First-principles data

Compound & Theory & Most stable charge state for EF at midgap [e] \\
\hline
Ge_Se in free-standing monolayer 2H-WSe2 & r2SCAN+rVV10 & -1 \\